Simulation summary

Crystal  Space group  Case  Theory  Remark  Result
loss of one H atom from adsorbed CH2CHCHC to the Al/Ir-terminated IrAl(110) surface, leaving CHCHCHC* and H*  -  -  optB88-vdW//rev-vdW-DF2  not checked against measurements  reaction energy relative to isolated adsorbed species, without coadsorbate interactions -0.04 eV
wurtzite AlN  -  vacancy–vacancy defect pair (V_{N}–V_{Al}), minimum-energy configuration at every charge state  HSE06 hybrid DFT  not checked against measurements  formation energy change ΔE_form at the VBM for defect charge -2 and a -1.5% hydrostatic change in cell volume 20 meV; formation energy change ΔE_form at the VBM for defect charge -2 and a +1.5% hydrostatic change in cell volume -43 meV; ΔE_form (-2% biaxial strain, (001) plane, q = -2, EF at VBM) 435 meV; ΔE_form (+2% biaxial strain, (001) plane, q = -2, EF at VBM) -651 meV; change in defect formation energy at -1% strain under uniaxial stress along [100] for charge state -2, most favorable orientation, Fermi level at the VBM 76 meV; change in defect formation energy at +1% strain under uniaxial stress along [100] for charge state -2, most favorable orientation, Fermi level at the VBM -121 meV
gas-phase reaction ZnMe2 + H2S → ZnMe(SH) + CH4  -  -  transition-state theory on ωB97M-V//PBE0-D3(BJ)  not checked against measurements; the barrier from the reactants' complex may be much higher  lg(k′/s⁻¹) at 200 °C and 100 Pa coreactant partial pressure, pseudo-first-order -6.0; lg(k′/s⁻¹) at 300 °C and 100 Pa coreactant partial pressure, pseudo-first-order -4.3; lg(k′/s⁻¹) at 400 °C and 100 Pa coreactant partial pressure, pseudo-first-order -3.1
Co(CO)(ads) → Co(ads) + CO(ads) on CoSi2(110) with mixed Co/Si termination  -  -  harmonic transition-state theory on rev-vdW-DF2  this method missed its lab check on barriers  log10(k1/s⁻¹), forward step, T = 200 °C 6.8; log10(k1/s⁻¹), forward step, T = 300 °C 7.8; log10(k1/s⁻¹), forward step, T = 400 °C 8.6; lg(k_rev/s⁻¹) at 300 °C, site-normalised, unit coverages 6.4
decomposition of surface-bound (CH3)3CN to surface-bound CH3C(CH2)(CH3)N and hydrogen adatom on Mo(321)  -  -  rev-vdW-DF2  not checked against measurements  reaction energy relative to isolated adsorbed species, without coadsorbate interactions -0.69 eV
(0001) face of hexagonal-phase La2O3 after hydroxylation, with OH at an areal density of 10.0 nm⁻²  -  C atom (in C2H5S; bonded to 3 H and C) of the adsorbed product of the step OH* + EtSH → SEt* + H2O, surface concentration Γ = 0.83 nm⁻²  r²SCAN on r²SCAN+rVV10 geometries  one of several forms of this termination; the surface is metastable, as it has a lower form; the product may have lower forms  net Bader charge of the carbon atom in the ground state 0.04 e
amorphous In-Ga oxide (In:Ga = 1:5)  -  Ga atom (bonded to 4 O; 3.93 Å from the defect) at interstitial H (charge -1; as a hydroxyl; nearest metals Ga at 2.6 Å, Ga at 2.6 Å, Ga at 2.7 Å, Ga at 2.8 Å and Ga at 2.8 Å)  r2SCAN meta-GGA  such values missed their lab check; a learned potential made the glass; metals trap two of the electrons, and in HSE06 such forms are almost never as stable as charge +1; includes a lasting rearrangement of the glass  C_Q (e²qQ/h) of ⁷¹Ga -15.3 MHz; asymmetry parameter of the nuclear quadrupole interaction 0.69
BF3 adsorbed on the α-cristobalite SiO2 (101) surface with 2.4 OSiMe3 nm⁻² and 2.4 OH nm⁻²  -  molecularly adsorbed at 0.61 per nm²  r²SCAN+rVV10  distant slab atoms move, so it may depend on the cell's size; one of several forms of this termination  adsorbate net charge from Bader analysis -0.08 e; vacuum level shift upon adsorption 0.33 eV
the gas-phase dissociative electron attachment e⁻ + SnHMe2 → SnHMe⁻ + CH3  -  -  B2GP-PLYP-D3(BJ)//ωB97X-D3(BJ)  not checked against measurements  thermochemical threshold at 0 K 0.75 eV
otherwise H-terminated GaN(0001) slab with its in-plane lattice constants strained by +3.0%  -  reaction CH3* + H* → CH4(g) (recombinative desorption) at two neighbouring top atoms (Ga-CH3 and Ga-H), 0.75 ML H coverage, 1.11 nm² surface cell  rev-vdW-DF2//r²SCAN+rVV10  r2SCAN+rVV10 missed its lab check on barriers  ΔE‡ 2.31 eV; Eb,rev referenced to the adsorbed products 0.78 eV
non-crystalline InGaZnO4  -  O atom (bonded to 3 In and 1 Zn; 2.79 Å from the defect) at interstitial H (charge -1; as H on metal; nearest metals In at 2.1 Å, In at 2.1 Å, Zn at 2.7 Å, Ga at 2.7 Å and In at 2.7 Å)  LAK on r²SCAN geometries  such values missed their lab check; a learned potential made the glass; usually not the lowest form at this charge  ¹⁷O quadrupolar coupling constant C_Q 1.87 MHz
4H-SiC  #186  Hf substitutional on C (Hf_{C}), 4H, C(h) site, q = +2, Hf off-site in an interstitial-vacancy-like geometry  HSE06 (partly with r²SCAN force constants) + T-matrix  not checked against measurements; the defect's scattering is probably a little low; a weak resonance can come from the cell's size; from a small supercell, whose images affect the defect strongly  resonant frequency of phonon–defect scattering 3.3 THz